Calculated properties

Within MEAM (force field), the MoPt2-type VPt₂(001) surface (4.2 Å thick) is found to have a surface formation energy of 2.92 J m⁻².

the α-GeTe(112̄0) surface (R3m, #160) (10.6 Å thick) was studied in MS2 (remark: doubtful: it includes the strain energy of another functional's geometry), where its surface formation energy equals 0.39 J m⁻².

Within MACE-MPA-0 (machine-learned potential), the ordered Ge₀.₅Si₀.₅O₂(100) surface (Cmmm, #65) (15.3 Å thick) is found to have a surface formation energy of 1.13 J m⁻².

the MgTaNbO₆(100) surface (P4̄2₁m, #113) (7.1 Å thick) was studied in PET-OMAD-S (machine-learned potential), where its surface formation energy equals 1.12 J m⁻².

the ordered Hf₀.₅Ti₀.₅O₂(100) surface (P4̄2₁m, #113) (9.5 Å thick) was studied in SevenNet-0 (machine-learned potential), where its surface formation energy equals 0.86 J m⁻².

Within PBE, the Si₂CGe(112̄0) surface (P6₃mc, #186) (8.6 Å thick) (remark: doubtful: it includes the strain energy of another functional's geometry) is found to have a surface formation energy of 0.19 J m⁻².

the MnP-type PdSi(001) surface (12.2 Å thick) was studied in PBE (remark: doubtful: it includes the strain energy of another functional's geometry), where its surface formation energy equals 1.54 J m⁻².

the NbRu₃Al₂(101̄0) surface (P3̄m1, #164) (7.5 Å thick) was studied in PBE, where its surface formation energy equals 2.50 J m⁻².

Within LDA, the SnCd₂Te₃(100) surface (I4/mmm, #139) (6.6 Å thick) (remark: doubtful: it includes the strain energy of another functional's geometry) is found to have a surface formation energy of 0.57 J m⁻².

the PdNiGe(010) surface (Amm2, #38) (11.1 Å thick) was studied in r2SCAN (remark: doubtful: it includes the strain energy of another functional's geometry), where its surface formation energy equals 1.71 J m⁻².

Within r2SCAN, the RuPtGeSi(001) surface (P2₁, #4) (4.9 Å thick) is found to have a surface formation energy of 1.55 J m⁻².

Within PBE, the Ti₂SO(010) surface (Imm2, #44) (6.1 Å thick) (remark: doubtful: it includes the strain energy of another functional's geometry) is found to have a surface formation energy of 1.44 J m⁻².

the ScGaO₃(100) surface (C2/m, #12) (19.0 Å thick) was studied in MACE-MPA-0 (machine-learned potential), where its surface formation energy equals 0.54 J m⁻².

the Na₆ZnGe₂(010) surface (C2/m, #12) (5.2 Å thick) was studied in r2SCAN, where its surface formation energy equals 0.35 J m⁻².

the TiIrO₄(100) surface (I4̄m2, #119) (3.9 Å thick) was studied in vdW-DF2, where its surface formation energy equals 0.68 J m⁻².

Within PET-OMat-S (machine-learned potential), the (11-20) surface of TaMoCN (P3m1) (7.3 Å film) is found to have a surface formation energy of 2.19 J m⁻².

the Hg₂ZnTe₃(010) surface (Imm2, #44) (13.8 Å thick) was studied in PBEsol (remark: doubtful: it includes the strain energy of another functional's geometry), where its surface formation energy equals 0.19 J m⁻².

Within PBE, the (10-11) surface of Mo2N (R-3m) (4.9 Å film) (remark: doubtful: it includes the strain energy of another functional's geometry) is found to have a surface formation energy of 2.09 J m⁻².

Within PBE, the (0001) surface plane of icosahedral boron arsenide (B₆As) (7.9 Å thick) (remark: doubtful: it includes the strain energy of another functional's geometry) is found to have a surface formation energy of 2.54 J m⁻².

In the lab, Ta (bcc, Im-3m) shows a mean surface energy of 2.9 J/m² (best value, extrapolated to 0 K). The (110) surface of Ta (Im-3m) (21.1 Å film) was studied in PBE, where its surface formation energy equals 2.30 J m⁻².

the TiO(112̄0) surface (P6̄m2, #187) (4.2 Å thick) was studied in LDA (remark: doubtful: it includes the strain energy of another functional's geometry), where its surface formation energy equals 2.78 J m⁻².

Within LDA, the tetragonal SnF₂(001) surface (6.2 Å thick) (remark: doubtful: it includes the strain energy of another functional's geometry) is found to have a surface formation energy of 0.55 J m⁻².

Within MACE-MPA-0 (machine-learned potential), the chalcopyrite CdSnP₂(110) surface (I4̄2d, #122) (6.3 Å thick) is found to have a surface formation energy of 0.55 J m⁻².

the AgZn₃(112̄0) surface (P6̄m2, #187) (8.6 Å thick) was studied in MACE-MPA-0 (machine-learned potential), where its surface formation energy equals 0.73 J m⁻².